First-principles data

Crystal; Symmetry; Functional; Ru-site bond distance averaged over the first neighbor shell [Å]
Ru2BSb; P21; GGA-PBE; 2.214
Ru2NbCN2; Pm; GGA-PBEsol; 2.088